Computed values

crystal; symmetry; case; theory; remark; result
GaNi2La; R-3m; (11-20) slab, d_slab = 12.4 Å; DFT-HSE06; -; computed band gap E_g 0.0 eV
CuScSSe; C2/m; (100) slab, d_slab = 12.4 Å; HSEsol; -; E_vac − E_VBM 5.3 eV
BiSn3Ag4Ba2; P-4m2; point defect Sb_Sn (4-fold site), on 1 of 12 sublattice sites; DFT-r2SCAN; -; "unit cell dimension a 4.873 angstrom; c-axis lattice parameter 11.59 angstrom; average distance from the dopant site to its 4 nearest neighbors 2.955 angstrom; per-atom volume change ΔV/V_0 -0.001 %"
MnMoTa2; P4/mmm; (110) slab, d_slab = 11.0 Å; DFT-r2SCAN; -; WF 4.6 eV
Hf3Mn2Pd; P4/mmm; (101) surface, 9.0 Å film; DFT-HSE06; doubtful: it includes the strain energy of another functional's geometry; specific surface energy 1.3 J/m^2
Sc2PdAg; Fm-3m; neutral Sc-on-Pd antisite, 32-atom cell; DFT-HSE06; -; density of states N(E) averaged over approximately E_F ± 0.4 eV 0.587 states/eV per atom
HfS3; P21/m; point defect Lu_Hf, on 1 of 8 sublattice sites; vdW-DF-cx; doubtful: it includes the strain energy of another functional's geometry; substitution energy 0.7 eV
Ga4CuCo5; P4/mmm; -; DFT-PBEsol; -; "density of states N(E) averaged over approximately E_F ± 0.2 eV 0.714 states/eV per atom; spin polarization near the Fermi level -34.16 %; polycrystalline shear modulus in the Voigt-Reuss-Hill approximation 88.51 GPa; VRH-averaged elastic modulus E 231.5 GPa; C11 262.0 GPa; C12 172.6 GPa"